First-principles data

formula & symmetry & case & method & lattice constant a [Å] & unit-cell edge length c [Å] & mean dopant-site bond length (CN = 6) [Å] & lattice volume change on a per-atom basis [%] \\
\hline
intermetallic Pt$_2$Sn$_3$ & P6$_3$/mmc & Rh$_{Sn}$ (6-fold site), 5.56% Rh doping & r2SCAN & 4.360 & 12.94 & 2.910 & -1.319 \\